amorphous In-Ga-O with In:Ga = 1:2, O atom (bonded to 1 In and 2 Ga; 3.24 Å from the defect) at an O vacancy holding one H (charge -1; as H on metal; the missing O was bonded to 4 In; nearest metals In at 2.0 Å, In at 2.1 Å, In at 2.2 Å, In at 2.8 Å and Ga at 3.3 Å)
functional: LAK on r²SCAN geometries
remark: such values missed their lab check; a learned potential made the glass; metals trap two of the electrons, and in HSE06 such forms are almost never as stable as charge +1
C_Q(¹⁷O): 4.88 MHz

low-density a-InGaZnO4 model with ρ = 5.24 g·cm⁻³, O atom (bonded to 1 In and 2 Ga at 1.85 to 2.18 Å), defect-free, quenched sample 3
functional: r²SCAN with semicore states
remark: such values missed their lab check; a learned potential made the glass
C_Q(¹⁷O): 4.33 MHz

non-crystalline In–Ga–Zn oxide with [In]:[Ga]:[Zn] = 5:1:3, O atom (bonded to 2 In and 1 Zn; 3.17 Å from the defect) at interstitial H (charge -1; as a hydroxyl; nearest metals Zn at 2.7 Å, In at 2.8 Å, In at 2.8 Å, In at 2.8 Å and Zn at 2.9 Å)
functional: DFT-r2SCAN
remark: such values missed their lab check; a learned potential made the glass; it may ionize in a larger cell; metals trap two of the electrons, and in HSE06 such forms are almost never as stable as charge +1; includes a lasting rearrangement of the glass
C_Q(¹⁷O): 4.31 MHz
electric-field-gradient (EFG) asymmetry η: 0.26

non-crystalline In–Ga–Zn oxide with [In]:[Ga]:[Zn] = 1:1:2, O atom (bonded to 1 Ga and 2 Zn; 2.52 Å from the defect) at interstitial H (charge -1; as H on metal; nearest metals Zn at 1.7 Å, Ga at 1.7 Å, Zn at 2.9 Å, Zn at 3.0 Å and In at 3.3 Å)
functional: DFT-r2SCAN
remark: such values missed their lab check; a learned potential made the glass; usually not the lowest form at this charge; includes a lasting rearrangement of the glass
C_Q(¹⁷O): -2.26 MHz
electric-field-gradient (EFG) asymmetry η: 0.69

amorphous In-Zn oxide (In:Zn = 1:2), O atom (bonded to 4 Zn at 1.92 to 2.03 Å), defect-free, quenched sample 1
functional: r²SCAN with semicore states
remark: such values missed their lab check; a learned potential made the glass
C_Q(¹⁷O): -1.08 MHz

non-crystalline In–Ga–Zn oxide with [In]:[Ga]:[Zn] = 4:2:3, O atom (bonded to 1 In, 1 Ga and 2 Zn; to 1 In and 2 Zn without the defect; 3.22 Å from the defect) at an O vacancy holding two H (charge +2; as one H on metal and a hydroxyl; the missing O was bonded to 3 In and 1 Zn; nearest metals In at 2.0 Å, Zn at 2.1 Å, In at 2.3 Å, In at 2.7 Å and Ga at 3.1 Å)
functional: DFT-r2SCAN
remark: such values missed their lab check; a learned potential made the glass
C_Q(¹⁷O): -1.09 MHz
electric-field-gradient (EFG) asymmetry η: 0.57

amorphous Ga-Zn-O with Ga:Zn = 5:1, O atom (bonded to 3 Ga at 1.82 to 1.98 Å), defect-free, quenched sample 1
functional: LAK on r²SCAN geometries
remark: such values missed their lab check; a learned potential made the glass
C_Q(¹⁷O): 4.54 MHz

amorphous In-Zn-O with In:Zn = 1:1, O atom (bonded to 2 In and 2 Zn; 2.98 Å from the defect) at an O vacancy (charge +2; the missing O was bonded to 2 In and 1 Zn; nearest metals In at 2.0 Å, In at 2.1 Å, Zn at 2.8 Å, Zn at 3.3 Å and Zn at 3.5 Å)
functional: HSE06 on r²SCAN geometries
remark: such values missed their lab check; a learned potential made the glass
C_Q(¹⁷O): -2.27 MHz